DFT results

Crystal & Space group & expt. & Method & Remark & net magnetic moment μ [Bohr magnetons per atom] \\
\hline
Co2Ni2CuBe2 & I4/mmm & - & r2SCAN meta-GGA & the magnetic order is undecided & 0.5 \\
Rh4Cd3Sn & Im-3m & - & r2SCAN meta-GGA & - & 0.0 \\
Cl$_3$K & P-3c1, No. 165 & - & r2SCAN+rVV10 & - & 0.0 \\
SrSbI & P4/nmm & - & r2SCAN+rVV10 & - & 0.0 \\
Be$_2$F$_5$Li & C222$_1$, No. 20 & - & r2SCAN+rVV10 & - & 0.0 \\
PbNbS2 & P63/mmc & - & r2SCAN meta-GGA & - & 0.0 \\
Al$_3$Re$_2$Si & P4mm, No. 99 & - & DFT (PBEsol) & - & 0.0 \\
AgAuBr$_6$Cs$_2$ & I4/mmm, No. 139 & - & r2SCAN+rVV10 & - & 0.0 \\
RbNb3O8 & Cmcm & - & r2SCAN+rVV10 & - & 0.0 \\
GaO$_4$P & I-4, No. 82 & - & r2SCAN meta-GGA & - & 0.0 \\
Ca2(CN2)F2 & P21/m & - & HSE06 hybrid DFT & - & 0.0 \\
Rb$_2$LiCoF$_6$ (rubidium lithium cobalt fluoride) & Fm-3m & - & r2SCAN+U & - & 0.0 \\
Zr2NbTc3 & P-3m1 & - & r2SCAN+rVV10 & - & 0.0 \\
Ba$_2$F$_6$Mg & Cmce, No. 64 & - & r2SCAN meta-GGA & - & 0.0 \\
S$_4$V$_3$ & C2/m, No. 12 & - & r2SCAN meta-GGA & - & 0.0 \\
SrNiPdAs2 & I4/mmm & - & r2SCAN+rVV10 & - & 0.0 \\
AcAsS & Pnma, No. 62 & - & r2SCAN+D4 & - & 0.0 \\
B$_2$Ca$_3$N$_4$ & Cmce, No. 64 & - & r2SCAN meta-GGA & - & 0.0 \\
YPtAs & P63/mmc & - & r2SCAN+rVV10 & - & 0.0 \\
GaScZn & P6$_3$mc, No. 186 & - & r2SCAN+rVV10 & - & 0.0 \\
CuH$_3$Mg$_3$Ni$_2$ & P-3m1, No. 164 & - & r2SCAN meta-GGA & - & 0.0 \\
C$_2$KO$_2$Zr$_3$ & R-3m, No. 166 & - & DFT (PBEsol) & - & 0.0 \\
As$_2$BaHg$_2$ & I4/mmm, No. 139 & - & r2SCAN meta-GGA & - & 0.0 \\
graphitic OZn & - & OZn (P63mc): saturation moment per atom = 0.0045 μB (298 K, defect-induced magnetism, 480 nm thick film, maximum versus thickness; bulk is diamagnetic, SQUID magnetometry) & r2SCAN meta-GGA & - & 0.0 \\
BiKPd & Cmcm, No. 63 & - & r2SCAN+rVV10 & - & 0.0 \\
Se$_3$Tl$_2$ & C2/c, No. 15 & - & r2SCAN+rVV10 & - & 0.0 \\
Ba$_2$Bi$_3$K$_2$Na & I-42m, No. 121 & - & r2SCAN+rVV10 & - & 0.0 \\
SrCu2As2 & I4/mmm & - & DFT (PBEsol) & - & 0.0 \\
La$_7$Lu & P6$_3$/mmc, No. 194 & - & r2SCAN+rVV10 & - & 0.0 \\
CsO$_4$RbSe & Cmcm, No. 63 & - & r2SCAN meta-GGA & - & 0.0 \\
AlB$_4$Sc & P6/mmm, No. 191 & - & DFT (PBEsol) & - & 0.0 \\
Au$_2$Li$_3$Tl & P4/mmm, No. 123 & - & r2SCAN meta-GGA & - & 0.0 \\